Computed values

Calculations on Ba-substituted rocksalt CaO (8 Ba_Ca per 16-f.u. cell) (one special quasirandom structure, stress-free, space group P1) with r²SCAN+rVV10 (remark: not checked against measurements) yield a mean Ba–X distance (X = bonded atom) of 2.668 Å, a d$_{min}$ of Ba bonds of 2.550 Å, a Ba-site ECoN of 5.7, a largest Ba displacement magnitude u$_{max}$ from ideal positions of 0.26 Å, a mean Ca–X distance (X = bonded atom) of 2.429 Å and a d$_{min}$ of Ca bonds of 2.293 Å.
With harmonic transition-state theory on r²SCAN+rVV10//rev-vdW-DF2, we obtain for the reaction Ti(CH3NCH2)(N(CH3)2)Cl2* → Ti(N(CH3)2)Cl2* + CH3NCH2* on Si/Ti-terminated Ti5Si3(0001) (remark: the same calculation in rev-vdW-DF2 missed its lab check on barriers; run without spin, with rev-vdW-DF2's change with spin added; the program warned about an electronic state) a log10 of the forward rate constant in s⁻¹ at 200 °C of 11.8, a log10 of the forward rate constant in s⁻¹ at 300 °C of 11.9, a log10 of the forward rate constant in s⁻¹ at 400 °C of 12.1 and a log10(k$_{rev}$/s⁻¹) at 300 °C, per site at unit coverages of 1.6.
With rev-vdW-DF2, we obtain for the reaction SiH3Cl* → SiH3* + Cl* on Si-terminated Mo3Si(110) precovered with 3.7 N(CH3)2 per nm² (1.35 nm² cell) (remark: this method missed its lab check on clean surfaces' barriers; the layer rearranges into a higher form than its reference, and a lower one may exist; the search may have missed a lower arrangement of the layer) a reverse reaction barrier with respect to separately adsorbed products of 0.16 eV, a transition-state energy relative to the gas-phase reactant of -0.83 eV and a TS energy shift, covered minus clean surface, gas-referenced of 0.53 eV.
Calculations on the Au(001)/P4mm-PbZr$_{0.5}$Ti$_{0.5}$O$_{3}$(001)/Au(001) junction in short circuit (16 cation planes thick, ending in (Zr,Ti)O2 below and PbO above, ordered alloy, fcc Au strained to fit the film, abrupt single-domain model) with RPBE on r²SCAN+rVV10 geometries (remark: not checked against measurements) yield an E$_{up}$ − E$_{down}$ per unit area of -1.03 J/m^2.
Calculations on a C atom (bonded to H, O and 2 C) of intact adsorbed iPrOH on hydroxylated hexagonal La$_{2}$O$_{3}$(0001) surface at a coverage of 10.0 OH nm⁻² (at a coverage of 0.83/nm²) with r²SCAN ΔSCF on r²SCAN+rVV10 geometries (remark: its lab check passed, but had no case like this; one of several forms of this termination; the surface is metastable, as it has a lower form; a little less sure, as it converged slowly) yield a C 1s binding energy (referenced to the vacuum level of the adsorbate-free surface, calibrated to one measured line) of 290.82 eV.
Calculations on an O atom (bonded to 4 Zn; 3.70 Å from the defect) at an O vacancy holding two H (charge +2; as one H on metal and a hydroxyl; the missing O was bonded to 2 Ga and 1 Zn; nearest metals Ga at 1.7 Å, Zn at 2.0 Å, Ga at 2.9 Å, Zn at 3.0 Å and Ga at 3.3 Å) in gallium zinc oxide (amorphous, 1 Ga per 5 Zn) with HSE06 on r²SCAN geometries (remark: such values missed their lab check; a learned potential made the glass; the sign means little, as η is near 1) yield a C_Q (e²qQ/h) of ¹⁷O of -3.76 MHz.
With r2SCAN, we obtain for an added F atom (bonded to 3 Hf at 2.14 to 2.65 Å and 1 Ti at 2.56 Å; 2.4 Å into the orthorhombic Hf0.5Zr0.5O2 from the electrode's outer plane that the polarization points towards) at interstitial F (2.4 Å into the orthorhombic Hf0.5Zr0.5O2 from the electrode's outer plane that the polarization points towards) in a stack of TiN(111)/orthorhombic Hf$_{0.5}$Zr$_{0.5}$O$_{2}$/TiN(111) stack with 5.6 additional O atoms per nm² (remark: one small model of the interface; the oxide has a head-to-head domain wall) a net atomic charge of F from Bader analysis of the ground state of -0.80 e and an electron accumulation on the atom upon its core ionization, counted over bands within approx. 1 eV of the Fermi level of 0.00.
With r²SCAN+rVV10, we obtain for the reaction Ga(CH3)3(g) + H* → Ga(CH3)2* + CH4(g) (exchange with a surface group; the two bonds swap partners) at a surface Ge atom next to Ge on (2×1) phase of H-capped Si(001) (lateral cell size 2.36 nm²) a zero-point energy correction to the activation barrier from the adsorbed state of 0.00 eV, a zero-point energy of the transition state relative to that of the isolated reactants of 0.01 eV, a zero-point correction to the adsorption energy of the unreacted molecule of 0.02 eV and a zero-point vibrational energy (ZPVE) correction to the energy of reaction, from separated reactants to separated products of 0.09 eV.